| compound | symmetry | theory | calculated lowest direct bandgap [eV] |
|---|---|---|---|
| CuRhRaH6 | C2/m | r2SCAN meta-GGA | 1.53 |